* baddeleyite-type hafnium dioxide, Sn–N complex (Sn_Hf–N_i): HSE (remark: Sn_Hf–N_i(+5) may not be converged; N_i can rearrange into a lower defect) binding energy for Fermi level at the host's own trapped hole's level (positive means attraction) 0.67 eV